{"formula": "the reaction Rh(hfac)(CO)2* → Rh(hfac)(CO)* + CO* on Rh(211)", "case": "hfac: hexafluoroacetylacetonate", "xc": "rev-vdW-DF2", "Rh–C distance in the transition state, breaking bond [Å]": 2.53, "magnitude of the TS imaginary frequency with the slab atoms held fixed [cm^-1]": 114, "transition-state net Bader charge of the adsorbate [e]": -1.18, "zero-point vibrational energy correction to the forward reaction barrier [eV]": -0.04}
{"formula": "reaction Mo((CH3)3CN)2(N(CH3)2)2* → Mo(CH3C(CH2)(CH3)N)((CH3)3CN)(N(CH3)2)2* + H* on Mo(110) precovered with 11.4 Si per nm²", "case": "1.75 nm² cell", "xc": "harmonic transition-state theory on optB88-vdW//rev-vdW-DF2", "remark": "the same calculation in rev-vdW-DF2 missed its lab check on clean surfaces' barriers; the surface itself rearranges; may be too fast, as any rise to the separated fragments isn't counted", "log10 of the rate constant of the forward reaction in s⁻¹ at 200 °C": -2.0, "log10 of the rate constant of the forward reaction in s⁻¹ at 300 °C": 0.6, "log10 of the rate constant of the forward reaction in s⁻¹ at 400 °C": 2.4}
{"formula": "N_O defect in a-In-Zn-O (In/Zn = 1/3)", "case": "at an O site originally bonded to Zn at 1.92 Å, Zn at 1.96 Å, Zn at 1.99 Å, Zn at 2.02 Å", "xc": "DFT-r2SCAN", "remark": "a learned potential made the glass; not checked against measurements, and a related check on crystals missed; one site in one model; in a larger cell the conduction band may take its electrons", "energy of reaction of ½N2 with the oxygen vacancy of charge 0 to give a filled site of charge -1 (Fermi level at the bottom of the conduction band, negative if energetically favourable) [eV]": 1.31, "energy of reaction of ½N2 with the oxygen vacancy of charge +2 to give a filled site of charge -1 (Fermi level at the bottom of the conduction band, negative if energetically favourable) [eV]": 2.41}
{"formula": "symmetric Σ5 [001] tilt grain boundary on the (310) plane of CsCl-type RuAl containing Co in place of Al", "case": "3.55 solute atoms per nm²", "xc": "r2SCAN + Landauer transport", "remark": "this method missed its lab check on pure metals' clean boundaries; what a magnetic solute adds depends strongly on the functional; may not be converged", "specific resistance, ↑ spin channel only [fΩ m²]": 5.25, "AR_↓ [fΩ m²]": 5.19}